Calculations on monoclinic MgZnO2 (space group Cm, no. 8) with GGA-PBE yield a shortest Zn–neighbor distance in the first coordination shell of 1.994 Å and a first-shell Zn bond distance (max.) of 2.022 Å.